Calculated properties

r²SCAN predicts that Pd3PtIn2 (Cmmm) has a partial DOS of Pd 4d states at EF per eV and Pd atom of 0.22, a partial DOS of Pt 5d states at EF per eV and Pt atom of 0.40, a partial DOS of In 5s states at EF per eV and In atom of 0.096 and a partial DOS of In 5p states at EF per eV and In atom of 0.20. r²SCAN gives LaPtZn3 (Cmcm) a partial DOS of La 5d states at EF per eV and La atom of 0.59, a partial DOS of La 4f states at EF per eV and La atom of 0.084, a partial DOS of Pt 5d states at EF per eV and Pt atom of 0.12 and a partial DOS of Zn 3d states at EF per eV and Zn atom of 0.006. r²SCAN gives Nb2Ru3In2 (R-3m) a partial DOS of Nb 4d states at EF per eV and Nb atom of 0.32, a partial DOS of Ru 4d states at EF per eV and Ru atom of 0.40, a partial DOS of In 5s states at EF per eV and In atom of 0.036 and a partial DOS of In 5p states at EF per eV and In atom of 0.24. r²SCAN gives Nb4InC2S (P-6m2) a partial DOS of Nb 4d states at EF per eV and Nb atom of 0.56, a partial DOS of In 5s states at EF per eV and In atom of 0.042, a partial DOS of In 5p states at EF per eV and In atom of 0.14, a partial DOS of C 2p states at EF per eV and C atom of 0.076 and a partial DOS of S 3p states at EF per eV and S atom of 0.089. r²SCAN predicts that Ag2Ga6Al (P-6m2) has a partial DOS of Ag 4d states at EF per eV and Ag atom of 0.057, a partial DOS of Ga 4s states at EF per eV and Ga atom of 0.12, a partial DOS of Ga 4p states at EF per eV and Ga atom of 0.29 and a partial DOS of Al 3p states at EF per eV and Al atom of 0.24. r²SCAN gives Ca2Mg3Ir (P63/mmc) a partial DOS of Ca 3d states at EF per eV and Ca atom of 0.68 and a partial DOS of Ir 5d states at EF per eV and Ir atom of 0.68. r²SCAN gives Mn5Ru6Ga (Cmmm) a partial DOS of Mn 3d states at EF per eV and Mn atom of 0.32, a partial DOS of Ru 4d states at EF per eV and Ru atom of 0.54, a partial DOS of Ga 4s states at EF per eV and Ga atom of 0.038 and a partial DOS of Ga 4p states at EF per eV and Ga atom of 0.23. r²SCAN gives Zr2Ru5Si3 (Cmc21) a partial DOS of Zr 4d states at EF per eV and Zr atom of 0.62, a partial DOS of Ru 4d states at EF per eV and Ru atom of 0.76 and a partial DOS of Si 3p states at EF per eV and Si atom of 0.23.